Calculated properties

K4O4Pd [No. 87]
functional: r2SCAN meta-GGA
magnetisation: 0.14 T
spin polarisation at Fermi level: -100 %

CaMgO6Ti2 [No. 15]
functional: r2SCAN meta-GGA
electrons per atom (filled shells, Ti 3d): 2.0
band centre from the valence band top (filled shells, Ti 3d): -2.54 eV
electrons per atom (filled shells, O 2p): 5.1
band centre from the valence band top (filled shells, O 2p): -1.73 eV